HISS run on H-decorated •Ge≡Ge_3 center in the near-interface region of a HfO2/Ge(001) stack, 0.4 Å into the Ge from interface 1, the upper (001) face of Ge against HfO2 (remark: one site in one model; shallow levels aren't counted; a lower structure may be missing) finished: stable charge q for E_V ≤ E_F ≤ E_C of Ge = 0.00 e
DFT-LDA run on polar orthorhombic (Pca21) Hf0.5Zr0.5O2 with Ga on 3.12% of the cation sites and Ta on 3.12% of the cation sites, stress-free, one quasi-random Hf15Zr15GaTaO64 cell, uniform polarization reversal through the tetragonal structure (remark: not checked against measurements) finished: energy barrier for polarization reversal = 42.7 meV per formula unit, end-point energy difference of the switching path (final minus initial) at fixed dopant arrangement = 0.5 meV per formula unit, P_sp (half the switching charge along c) = 55.1 μC/cm²
ωB97X-D3(BJ) run on gaseous Au(OH), name: hydroxogold finished: Hirshfeld atomic charge of Au = 0.26 e, Hirshfeld charge on the OH ligand = -0.26 e
HSE06 on r2SCAN geometries run on amorphous In-Ga-Zn oxide (In:Ga:Zn = 1:3:2), O atom (bonded to 1 In, 1 Ga and 1 Zn; 3.92 Å from the defect) at interstitial H (charge -1; as H on metal; nearest metals Zn at 1.8 Å, In at 1.8 Å, Ga at 2.6 Å, Zn at 2.9 Å and Zn at 3.0 Å) (remark: such values missed their lab check; a learned potential made the glass; usually not the lowest form at this charge; the sign means little, as η is near 1) finished: ¹⁷O quadrupolar coupling constant C_Q = 4.40 MHz